First-principles data

Within LDA (VWN), ReSSe (R3m, No. 160) is found to have a density of electronic states g(E) within roughly 0.2 eV on either side of the Fermi level of 0.697 states/eV per atom and a mean carrier speed at the Fermi energy of 3.511 10⁵ m/s.

Co4TaScLi2 (R-3m, No. 166) (using the Li2ScTaRh4 cell parameters) was studied in PBE, where its density of electronic states g(E) within roughly 0.2 eV on either side of the Fermi level equals 0.866 states/eV per atom.

Within LDA, Sn2AuPd (P-3m1, No. 164) (-1% [0001] uniaxial strain) is found to have a density of electronic states g(E) within roughly 0.2 eV on either side of the Fermi level of 0.375 states/eV per atom and a mean carrier speed at the Fermi energy of 9.078 10⁵ m/s.

VFeIrGe (F-43m) (on the lattice of VFeCoGe) was studied in PBE, where its density of electronic states g(E) within roughly 0.2 eV on either side of the Fermi level equals 0.820 states/eV per atom, its mean carrier speed at the Fermi energy equals 2.058 10⁵ m/s, its spin polarization around the Fermi energy equals 82.81 % and its maximum site-projected spin moment equals 1.386 μB.

ordered HfS0.5Se0.5Te (P3m1, No. 156) (using the Mo2SSeTe2 cell parameters) was studied in PBE+D3(BJ), where its density of electronic states g(E) within roughly 0.2 eV on either side of the Fermi level equals 0.841 states/eV per atom.

Within r2SCAN, a 2D sheet of PbGeSe2Te (using the PbSnSe2Te cell parameters) (remark: doubtful: the average over energy may be far from the value at the Fermi level itself, and can even change the other way) is found to have a density of electronic states g(E) within roughly 0.2 eV on either side of the Fermi level of 0.572 states/eV per atom.

Cu2Ni2Ru (C2/m, No. 12) (ε_biax = +3% in the (100) plane, all other strains zero) was studied in PBEsol, where its density of electronic states g(E) within roughly 0.2 eV on either side of the Fermi level equals 1.094 states/eV per atom, its spin polarization around the Fermi energy equals -23.16 %, its maximum site-projected spin moment equals 1.063 μB and its direction-averaged in-plane stress σip (positive for tension) equals 11.66 GPa.

Within PBE, TaBaO3 (Pm-3m, No. 221) (ε_biax = +3% in the (111) plane, all other strains zero) is found to have a density of electronic states g(E) within roughly 0.2 eV on either side of the Fermi level of 0.266 states/eV per atom, a strain energy of 28.37 meV/atom and a direction-averaged in-plane stress σip (positive for tension) of 10.49 GPa.

Within PBEsol, LaPt2GeSi (Pmm2) is found to have a density of electronic states g(E) within roughly 0.2 eV on either side of the Fermi level of 0.530 states/eV per atom.

Within LDA, L21 Co2ZnGe (at a pressure of 8 GPa) is found to have a density of electronic states g(E) within roughly 0.2 eV on either side of the Fermi level of 0.742 states/eV per atom and a mean carrier speed at the Fermi energy of 2.629 10⁵ m/s.

MoTaS4 (R3m, No. 160) was studied in LAK, where its density of electronic states g(E) within roughly 0.2 eV on either side of the Fermi level equals 0.358 states/eV per atom.

ZrSi3Ge4 (Pmm2, No. 25) was studied in r2SCAN, where its density of electronic states g(E) within roughly 0.2 eV on either side of the Fermi level equals 0.058 states/eV per atom.

ordered Zr0.5Ti0.5Si2 (F222, No. 22) (+1.2% [100] uniaxial strain) was studied in PBEsol, where its density of electronic states g(E) within roughly 0.2 eV on either side of the Fermi level equals 0.358 states/eV per atom.

A 2D sheet of TaSnS2Te2 was studied in LDA, where its density of electronic states g(E) within roughly 0.2 eV on either side of the Fermi level equals 0.336 states/eV per atom.

Within PBEsol, NbVO4 (Cmmm, No. 65) is found to have a density of electronic states g(E) within roughly 0.2 eV on either side of the Fermi level of 0.571 states/eV per atom, a spin polarization around the Fermi energy of 82.51 % and a maximum site-projected spin moment of 1.486 μB.

Pt2Ni2SiGe3 (Pm) was studied in PBE, where its density of electronic states g(E) within roughly 0.2 eV on either side of the Fermi level equals 0.346 states/eV per atom.